{"compound": "ScAl3N4", "space_group": "Cm", "system": "-1% biaxial strain in the (100) plane", "method": "r2SCAN", "first-shell N bond distance (max.) [angstrom]": 2.123, "strain perpendicular to the (100) plane [%]": 0.926}
{"compound": "MnBi2Te4", "system": "sheet", "method": "HSE06", "calculated energy gap [eV]": 1.5}